Compound & System & Functional & Remark & Initial-state ΔBE(O 1s) vs. the O mean in the defect-free film [eV] & Initial-state oxygen 1s core-electron binding energy minus that of the same atom without the defect [eV] \\
\hline
amorphous InGaZnO4 quenched at 270 K/ps & O atom (bonded to 2 Ga and 1 Zn; 3.23 Å from the defect) at an O vacancy holding one H (charge +1; as H on metal; the missing O was bonded to 1 In and 3 Zn; nearest metals Zn at 1.9 Å, Zn at 1.9 Å, Zn at 2.3 Å, In at 2.4 Å and Ga at 3.6 Å) & DFT (r2SCAN) & not checked against measurements; a learned potential made the glass; without the cell's charged background, about 0.2 eV higher per unit of positive charge; with the core hole its sign may differ & 0.36 & 0.15 \\